DFT results

At the rev-vdW-DF2 level, CCHCCHCHCC adsorbed on the Ru(10$\bar{1}$1) surface (remark: this method missed its lab check) shows a ΔE$_{form}$ (ref. CH$_{4}$(g) and H$_{2}$(g)) of 6.08 eV.
At the RPBE//rev-vdW-DF2 level, CH$_{2}$CH(CH$_{2}$)O adsorbed on the Mo(321) surface (remark: the same calculation in rev-vdW-DF2 missed its lab check) shows a formation energy E$_{f}$ with respect to gaseous CH$_{4}$, H$_{2}$O and H$_{2}$ of 2.39 eV.
At the HSE06 level, a peroxide center from intrinsic hole trapping (q = +2) in low-density amorphous InGaZnO$_{4}$ at 5.53 g/cc (on atoms within a few Å of an O site at the top of the valence band, originally bonded to Ga at 1.83 Å, Zn at 1.90 Å, Zn at 1.91 Å, Fermi level at the conduction band minimum, against the perfect film) (remark: a learned potential made the glass; not checked against measurements, and a related check on crystals missed; one site in one model) shows a charged-state formation energy (q = +2) of 4.08 eV.